Calculated properties

- β-Si3N4 (space group P6_3/m), N_i, charge -2, spin 1/2, about C1 symmetry, nucleus: N with 3 Si at 1.76 to 1.83 Å, part of the defect and with the most spin: r2SCAN on HSE06 geometries (remark: this charge is never the stable one; in a test radical the isotropic part was over 25% off the all-electron value) isotropic part of the nitrogen-14 hyperfine tensor 33.4 MHz, ¹⁴N anisotropic hyperfine constant b (A∥ = a + 2b) 29.4 MHz
- Si2N2O (space group Cmc2_1), nearest-neighbor H_i–N_O pair, charge -1, spin 1/2, about Cs symmetry, nucleus: N with 3 Si at 1.70 to 1.77 Å, 1.77 Å from the atom with the most spin, mean of 2 alike: DFT-HSE06 (remark: this charge is never the stable one) isotropic part of the nitrogen-14 hyperfine tensor 22.3 MHz, ¹⁴N anisotropic hyperfine constant b (A∥ = a + 2b) 1.20 MHz, ¹⁴N quadrupole coupling constant e²qQ/h -2.30 MHz, asymmetry parameter of the electric-field-gradient (EFG) tensor 0.08, spin density integrated over the atom's Voronoi cell 0.050 electrons, l = 0 projected spin population in the atom's PAW sphere 0.007 electrons
- wurtzite AlN (space group P63mc), As on Al's site, charge -1, spin 1/2, about Cs symmetry, nucleus: N with 3 Al at 1.82 to 1.83 Å, 2.49 Å from the atom with the most spin: r2SCAN on HSE06 geometries (remark: this charge is never the stable one; in a test radical the isotropic part was over 25% off the all-electron value) isotropic part of the nitrogen-14 hyperfine tensor 61.4 MHz, ¹⁴N anisotropic hyperfine constant b (A∥ = a + 2b) 10.2 MHz
- 4H-SiC, nearest-neighbor O_i–N_C pair, 4H polytype, charge 0, spin 1/2, on the quasi-cubic site of C, about Cs symmetry, nucleus: N with 4 Si at 1.81 to 1.95 Å, part of the defect, 1.95 Å from the atom with the most spin: PBEsol on HSE06 geometries (remark: this charge is never the stable one) isotropic part of the nitrogen-14 hyperfine tensor 50.1 MHz, ¹⁴N anisotropic hyperfine constant b (A∥ = a + 2b) 1.27 MHz, ¹⁴N quadrupole coupling constant e²qQ/h -1.49 MHz, spin density integrated over the atom's Voronoi cell 0.053 electrons
- wurtzite GaN, nearest-neighbor Va_N–Va_Ga pair, charge -1, spin 1/2, about C1 symmetry, nucleus: N with 3 Ga at 1.92 to 1.93 Å, with the most spin: DD-PBE0 on HSE06 geometries isotropic part of the nitrogen-14 hyperfine tensor 33.8 MHz, ¹⁴N anisotropic hyperfine constant b (A∥ = a + 2b) 37.3 MHz, ¹⁴N quadrupole coupling constant e²qQ/h 3.96 MHz, spin density integrated over the atom's Voronoi cell 0.814 electrons